crystal & space group & system & method & result \\
\hline
Au$_{2}$InPdSn$_{4}$ & P2/m & under biaxial strain of +1.5% in the (001) plane, other dimensions fixed & r2SCAN & mean distance to the nearest neighbour 2.783 Å; shortest distance from Pd to its first shell of neighbours 2.720 Å; longest distance from Pd to its first shell of neighbours 2.837 Å \\
Pd3NiGe2Si2 & Pm & +2% biaxial strain in the (001) plane, other dimensions held & PBEsol & mean distance to the nearest neighbour 2.421 Å; shortest distance from Pd to its first shell of neighbours 2.369 Å; longest distance from Pd to its first shell of neighbours 2.964 Å \\
C$_{2}$SiTa & P3m1 & under biaxial strain of +1.5% in the (0001) plane, other dimensions fixed & PBE & mean distance to the nearest neighbour 1.989 Å; shortest distance from Ta to its first shell of neighbours 2.041 Å; longest distance from Ta to its first shell of neighbours 2.179 Å \\
ordered Hf$_{0.5}$Zr$_{0.5}$O$_{2}$ & I4$_{1}$/a & +1% strain along the [001] axis, no transverse cell relaxation & PBE & mean distance to the nearest neighbour 2.061 Å; shortest distance from O to its first shell of neighbours 2.058 Å; longest distance from O to its first shell of neighbours 2.079 Å \\
NiPdPt$_{2}$Si$_{4}$ & Pm & [001]–[100] shear strain: +3% & r2SCAN & mean distance to the nearest neighbour 2.356 Å; shortest distance from Pd to its first shell of neighbours 2.322 Å; longest distance from Pd to its first shell of neighbours 2.866 Å \\
BiS$_{3}$Sb & - & 2D form & PBE & mean distance to the nearest neighbour 2.754 Å; height between the outermost atoms 6.583 Å; lattice constant a 3.982 Å; mean distance from the S site to its first shell of neighbours 2.833 Å \\
VZrS4 & P-3m1 & on the lattice of HfZrS4 & PBE+D3(BJ) & mean distance to the nearest neighbour 2.500 Å; mean distance from the V site to its 6 nearest neighbours 2.444 Å \\
ordered Sn$_{0.375}$Si$_{0.625}$ & Cmm2 & constrained to the Ge$_{3}$Si$_{5}$ lattice & r2SCAN & mean distance to the nearest neighbour 2.333 Å; mean distance from the Sn site to its 4 nearest neighbours 2.494 Å \\
MoO$_{9}$W$_{2}$ & Cmmm & [010]–[100] shear strain: +3.38% & PBEsol & mean distance to the nearest neighbour 1.898 Å; shortest distance from W to its first shell of neighbours 1.888 Å; longest distance from W to its first shell of neighbours 1.926 Å \\
ordered AlAs$_{0.5}$Sb$_{0.5}$ & Pmn2$_{1}$ & constrained to the Ga$_{2}$AsSb lattice & PBEsol & mean distance to the nearest neighbour 2.497 Å; mean distance from the Al site to its 4 nearest neighbours 2.554 Å \\
tungstenite (tungsten(IV) sulfide) & P6$_{3}$/mmc & under biaxial strain of +3% in the (0001) plane, other dimensions fixed & rVV10 & mean distance to the nearest neighbour 2.463 Å; shortest distance from W to its first shell of neighbours 2.463 Å; longest distance from W to its first shell of neighbours 2.463 Å \\
antifluorite dipotassium telluride & - & [001]–[110] shear strain: +5.4% & PBE & mean distance to the nearest neighbour 3.513 Å; shortest distance from K to its first shell of neighbours 3.513 Å; longest distance from K to its first shell of neighbours 3.628 Å \\
Se$_{4}$VW & P-6m2 & constrained to the TaWSe$_{4}$ lattice & PBE+D3(BJ) & mean distance to the nearest neighbour 2.526 Å; mean distance from the V site to its 6 nearest neighbours 2.501 Å \\
GaN$_{6}$Sc$_{5}$ & C2/m & constrained to the Sc$_{5}$InN$_{6}$ lattice & PBEsol & mean distance to the nearest neighbour 2.227 Å; mean distance from the Ga site to its 6 nearest neighbours 2.232 Å \\
L11 CuNi & - & under biaxial strain of +2% in the (0001) plane, other dimensions fixed & PBEsol & mean distance to the nearest neighbour 2.501 Å; shortest distance from Cu to its first shell of neighbours 2.501 Å; longest distance from Cu to its first shell of neighbours 2.523 Å \\
Ga$_{3}$N$_{4}$Y & Pmmm & constrained to the YIn$_{3}$N$_{4}$ lattice & PBEsol & mean distance to the nearest neighbour 2.288 Å; mean distance from the Ga site to its 6 nearest neighbours 2.331 Å \\